Computed values

| compound | system | theory | remark | result |
|---|---|---|---|---|
| polar orthorhombic (Pca21) ZrO2 with Ge on 6.25% of the cation sites | (001) film at 0% biaxial strain, one quasi-random Zr30Ge2O64 cell, single domain, axis 1 the long one and 3 along the polarization as counted from fluorite | LDA | not checked against measurements | stiffness coefficient C11 351 GPa; stiffness coefficient C22 382 GPa; stiffness coefficient C33 382 GPa; stiffness coefficient C23 137 GPa; stiffness coefficient C13 118 GPa; stiffness coefficient C12 142 GPa |
| wurtzite GaN with Gd on 25% of the cation sites | stress-free, one quasi-random Ga36Gd12N48 cell, single domain | HSE06 | not checked against measurements | stiffness coefficient C11 257 GPa; stiffness coefficient C12 123 GPa; stiffness coefficient C13 111 GPa; stiffness coefficient C33 254 GPa; stiffness coefficient C44 70 GPa |
| wz-AlN:Y (8.33 at.% of cations) with Y in unbroken [0001] columns | stress-free, Al44Y4N48 cell, single domain | r2SCAN | not checked against measurements | stiffness coefficient C11 360 GPa; stiffness coefficient C12 140 GPa; stiffness coefficient C13 107 GPa; stiffness coefficient C33 355 GPa; stiffness coefficient C44 109 GPa |
| polar o-phase of Hf₀.₅Zr₀.₅O₂ (Pca2₁) | (111) film at +3% biaxial strain, one quasi-random Hf16Zr16O64 cell, single domain, axis 1 the long one and 3 along the polarization as counted from fluorite | r2SCAN | not checked against measurements | stiffness coefficient C11 178 GPa; stiffness coefficient C22 353 GPa; stiffness coefficient C33 359 GPa; stiffness coefficient C23 93 GPa; stiffness coefficient C13 25 GPa; stiffness coefficient C12 45 GPa |
| Hf₀.₅Zr₀.₅O₂ (Pca2₁) doped with Ce at 12.5% of the cation sublattice | (111) film at -2% biaxial strain, one quasi-random Hf14Zr14Ce4O64 cell, single domain, axis 1 the long one and 3 along the polarization as counted from fluorite | r2SCAN | not checked against measurements | stiffness coefficient C11 382 GPa; stiffness coefficient C22 402 GPa; stiffness coefficient C33 396 GPa; stiffness coefficient C23 146 GPa; stiffness coefficient C13 134 GPa; stiffness coefficient C12 161 GPa |
| Be/Si co-substituted wurtzite AlN with cation-site fractions of 25% Be and 25% Si | stress-free, one quasi-random Al24Be12Si12N48 cell, single domain | LDA | not checked against measurements | stiffness coefficient C11 406 GPa; stiffness coefficient C12 130 GPa; stiffness coefficient C13 107 GPa; stiffness coefficient C33 404 GPa; stiffness coefficient C44 124 GPa |
| Mg/Zr co-substituted wurtzite GaN with cation-site fractions of 4.17% Mg and 4.17% Zr | stress-free, one quasi-random Ga44Mg2Zr2N48 cell, single domain | r2SCAN | not checked against measurements | stiffness coefficient C11 338 GPa; stiffness coefficient C12 132 GPa; stiffness coefficient C13 101 GPa; stiffness coefficient C33 358 GPa; stiffness coefficient C44 91 GPa |
| Cd-substituted polar orthorhombic ZrO₂ with Cd on 3.12% of cation sites and 1.56% of the O sites vacant to compensate it | stress-free, one quasi-random Zr31CdO63 cell, single domain, axis 1 the long one and 3 along the polarization as counted from fluorite | PBEsol | not checked against measurements | stiffness coefficient C11 350 GPa; stiffness coefficient C22 358 GPa; stiffness coefficient C33 356 GPa; stiffness coefficient C23 124 GPa; stiffness coefficient C13 114 GPa; stiffness coefficient C12 142 GPa |
| wurtzite AlN with In on 8.33% of the cation sites | (0001) film at -1% biaxial strain, one quasi-random Al44In4N48 cell, single domain | r2SCAN | not checked against measurements | stiffness coefficient C11 402 GPa; stiffness coefficient C12 149 GPa; stiffness coefficient C13 107 GPa; stiffness coefficient C33 398 GPa; stiffness coefficient C44 110 GPa |
| Hf₀.₅Zr₀.₅O₂:(Y,Ta) in the polar Pca2₁ phase, on 6.25% and 6.25% of cation sites respectively | stress-free, one quasi-random Hf14Zr14Y2Ta2O64 cell, single domain, axis 1 the long one and 3 along the polarization as counted from fluorite | r2SCAN+rVV10 | not checked against measurements | stiffness coefficient C11 380 GPa; stiffness coefficient C22 396 GPa; stiffness coefficient C33 381 GPa; stiffness coefficient C23 129 GPa; stiffness coefficient C13 113 GPa; stiffness coefficient C12 149 GPa |
| wurtzite Ga0.75Sc0.25N with Y on 12.5% of the cation sites | stress-free, one quasi-random Ga30Sc12Y6N48 cell, single domain | LDA | not checked against measurements | stiffness coefficient C11 260 GPa; stiffness coefficient C12 148 GPa; stiffness coefficient C13 126 GPa; stiffness coefficient C33 195 GPa; stiffness coefficient C44 74 GPa |
| wurtzite Al0.67Sc0.33N with Ga on 50% of the cation sites | stress-free, one quasi-random Ga24Sc16Al8N48 cell, single domain | HSE06 | not checked against measurements | stiffness coefficient C11 298 GPa; stiffness coefficient C12 141 GPa; stiffness coefficient C13 125 GPa; stiffness coefficient C33 236 GPa; stiffness coefficient C44 86 GPa |
| polar orthorhombic (Pca21) ZrO2 with Nb on 12.5% of the cation sites and N on 6.25% of the anion sites | stress-free, one quasi-random Zr28Nb4O60N4 cell, single domain, axis 1 the long one and 3 along the polarization as counted from fluorite | PBEsol | not checked against measurements | stiffness coefficient C11 365 GPa; stiffness coefficient C22 378 GPa; stiffness coefficient C33 374 GPa; stiffness coefficient C23 130 GPa; stiffness coefficient C13 112 GPa; stiffness coefficient C12 141 GPa |
| wurtzite GaN alloyed with Gd at 33.3% of the cation sites | (0001) film at 0% biaxial strain, one quasi-random Ga32Gd16N48 cell, single domain | r2SCAN | not checked against measurements | stiffness coefficient C11 224 GPa; stiffness coefficient C12 119 GPa; stiffness coefficient C13 113 GPa; stiffness coefficient C33 222 GPa; stiffness coefficient C44 57 GPa |
| polar orthorhombic Hf₀.₅Zr₀.₅O₂ doped with 6.25% Al (cation-site basis) with both compensating (1.56%) and uncompensated (3.12%) vacancies on the O sites | stress-free, one quasi-random Hf15Zr15Al2O61 cell, single domain, axis 1 the long one and 3 along the polarization as counted from fluorite | PBEsol | not checked against measurements | stiffness coefficient C11 344 GPa; stiffness coefficient C22 365 GPa; stiffness coefficient C33 356 GPa; stiffness coefficient C23 125 GPa; stiffness coefficient C13 108 GPa; stiffness coefficient C12 137 GPa |
| wurtzite Al₀.₇₅Sc₀.₂₅N alloyed with Y at 16.7% of the cation sites | (0001) film at +3% biaxial strain, one quasi-random Al28Sc12Y8N48 cell, single domain | r2SCAN | not checked against measurements | stiffness coefficient C11 241 GPa; stiffness coefficient C12 122 GPa; stiffness coefficient C13 119 GPa; stiffness coefficient C33 155 GPa; stiffness coefficient C44 110 GPa |
| polar orthorhombic (Pca21) HfO2 with Ba on 3.12% of the cation sites and compensating vacancies on 1.56% of the O sites | (111) film at -3% biaxial strain, one quasi-random Hf31BaO63 cell, single domain, axis 1 the long one and 3 along the polarization as counted from fluorite | r2SCAN | not checked against measurements | stiffness coefficient C11 435 GPa; stiffness coefficient C22 395 GPa; stiffness coefficient C33 383 GPa; stiffness coefficient C23 131 GPa; stiffness coefficient C13 137 GPa; stiffness coefficient C12 174 GPa |
| polar Pca2₁ Hf₀.₅Zr₀.₅O₂ with cation-site Al and anion-site F fractions of 12.5% and 6.25% respectively | stress-free, one quasi-random Hf14Zr14Al4O60F4 cell, single domain, axis 1 the long one and 3 along the polarization as counted from fluorite | HSE06 | not checked against measurements; a more distorted form of the stress-free polar phase is lower | stiffness coefficient C11 221 GPa; stiffness coefficient C22 369 GPa; stiffness coefficient C33 356 GPa; stiffness coefficient C23 119 GPa; stiffness coefficient C13 39 GPa; stiffness coefficient C12 95 GPa |
| Ca/Hf co-substituted wurtzite GaN with cation-site fractions of 25% Ca and 25% Hf | stress-free, one quasi-random Ga24Ca12Hf12N48 cell, single domain | r2SCAN+rVV10 | not checked against measurements | stiffness coefficient C11 216 GPa; stiffness coefficient C12 126 GPa; stiffness coefficient C13 111 GPa; stiffness coefficient C33 159 GPa; stiffness coefficient C44 64 GPa |
| Ni-substituted polar orthorhombic ZrO₂ with Ni on 9.38% of cation sites and 4.69% of the O sites vacant to compensate it | stress-free, one quasi-random Zr29Ni3O61 cell, single domain, axis 1 the long one and 3 along the polarization as counted from fluorite | PBEsol | not checked against measurements | stiffness coefficient C11 268 GPa; stiffness coefficient C22 334 GPa; stiffness coefficient C33 327 GPa; stiffness coefficient C23 115 GPa; stiffness coefficient C13 85 GPa; stiffness coefficient C12 114 GPa |
| polar Pca2₁ HfO₂ with cation-site Gd and anion-site F fractions of 6.25% and 3.12% respectively | stress-free, one quasi-random Hf30Gd2O62F2 cell, single domain, axis 1 the long one and 3 along the polarization as counted from fluorite | PBEsol | not checked against measurements | stiffness coefficient C11 368 GPa; stiffness coefficient C22 385 GPa; stiffness coefficient C33 380 GPa; stiffness coefficient C23 131 GPa; stiffness coefficient C13 116 GPa; stiffness coefficient C12 148 GPa |
| wurtzite GaN doped with Sc (25% of all cation sites), with the dopants filling adjacent c-planes in sequence | stress-free, Ga36Sc12N48 cell, single domain | LDA | not checked against measurements | stiffness coefficient C11 315 GPa; stiffness coefficient C12 126 GPa; stiffness coefficient C13 113 GPa; stiffness coefficient C33 324 GPa; stiffness coefficient C44 50 GPa |
| polar orthorhombic (Pca21) HfO2 with Gd on 6.25% of the cation sites and compensating vacancies on 1.56% of the O sites | (111) film at +1% biaxial strain, one quasi-random Hf30Gd2O63 cell, single domain, axis 1 the long one and 3 along the polarization as counted from fluorite | r2SCAN+rVV10 | not checked against measurements | stiffness coefficient C11 351 GPa; stiffness coefficient C22 385 GPa; stiffness coefficient C33 381 GPa; stiffness coefficient C23 121 GPa; stiffness coefficient C13 101 GPa; stiffness coefficient C12 133 GPa |
| polar orthorhombic (Pca21) HfO2 with Y on 6.25% of the cation sites and compensating vacancies on 1.56% of the O sites | (001) film at -1% biaxial strain, one quasi-random Hf30Y2O63 cell, single domain, axis 1 the long one and 3 along the polarization as counted from fluorite | r2SCAN | not checked against measurements | stiffness coefficient C11 409 GPa; stiffness coefficient C22 404 GPa; stiffness coefficient C33 412 GPa; stiffness coefficient C23 139 GPa; stiffness coefficient C13 126 GPa; stiffness coefficient C12 170 GPa |
| Gd-substituted polar orthorhombic Hf₀.₅Zr₀.₅O₂ with Gd on 6.25% of cation sites and 1.56% of the O sites vacant to compensate it | (001) film at -3% biaxial strain, one quasi-random Hf15Zr15Gd2O63 cell, single domain, axis 1 the long one and 3 along the polarization as counted from fluorite | r2SCAN | not checked against measurements | stiffness coefficient C11 445 GPa; stiffness coefficient C22 381 GPa; stiffness coefficient C33 421 GPa; stiffness coefficient C23 152 GPa; stiffness coefficient C13 144 GPa; stiffness coefficient C12 206 GPa |
| wurtzite Al₀.₈₃Sc₀.₁₇N alloyed with Y at 16.7% of the cation sites | stress-free, one quasi-random Al32Sc8Y8N48 cell, single domain | HSE06 | not checked against measurements | stiffness coefficient C11 279 GPa; stiffness coefficient C12 143 GPa; stiffness coefficient C13 126 GPa; stiffness coefficient C33 221 GPa; stiffness coefficient C44 92 GPa |
| wz-Zn₀.₆₇Mg₀.₃₃O with Ti and compensating vacancies on 2.08% and 2.08% of the cation lattice sites, respectively | stress-free, one quasi-random Zn30Mg16TiO48 cell, single domain | LDA | not checked against measurements | stiffness coefficient C11 201 GPa; stiffness coefficient C12 122 GPa; stiffness coefficient C13 105 GPa; stiffness coefficient C33 175 GPa; stiffness coefficient C44 41 GPa |
| wurtzite AlN alloyed with Y at 41.7% of the cation sites | stress-free, one quasi-random Al28Y20N48 cell, single domain | r2SCAN+rVV10 | not checked against measurements | stiffness coefficient C11 228 GPa; stiffness coefficient C12 124 GPa; stiffness coefficient C13 122 GPa; stiffness coefficient C33 195 GPa; stiffness coefficient C44 70 GPa |
| polar orthorhombic (Pca21) ZrO2 with Ba on 3.12% of the cation sites and Ta on 6.25% of the cation sites | stress-free, one quasi-random Zr29Ta2BaO64 cell, single domain, axis 1 the long one and 3 along the polarization as counted from fluorite | PBEsol | not checked against measurements | stiffness coefficient C11 336 GPa; stiffness coefficient C22 355 GPa; stiffness coefficient C33 334 GPa; stiffness coefficient C23 121 GPa; stiffness coefficient C13 102 GPa; stiffness coefficient C12 137 GPa |
| Li/Hf co-substituted wurtzite GaN with cation-site fractions of 2.08% Li and 4.17% Hf | stress-free, one quasi-random Ga45Hf2LiN48 cell, single domain | PBEsol | not checked against measurements | stiffness coefficient C11 323 GPa; stiffness coefficient C12 126 GPa; stiffness coefficient C13 97 GPa; stiffness coefficient C33 344 GPa; stiffness coefficient C44 85 GPa |
| wurtzite AlN with Hf on 8.33% of the cation sites and C on 8.33% of the anion sites | stress-free, one quasi-random Al44Hf4C4N44 cell, single domain | LDA | not checked against measurements | stiffness coefficient C11 368 GPa; stiffness coefficient C12 157 GPa; stiffness coefficient C13 115 GPa; stiffness coefficient C33 329 GPa; stiffness coefficient C44 117 GPa |
| wurtzite AlN alloyed with Lu at 25% of the cation sites | stress-free, one quasi-random Al36Lu12N48 cell, single domain | r2SCAN+rVV10 | not checked against measurements | stiffness coefficient C11 309 GPa; stiffness coefficient C12 140 GPa; stiffness coefficient C13 125 GPa; stiffness coefficient C33 262 GPa; stiffness coefficient C44 97 GPa |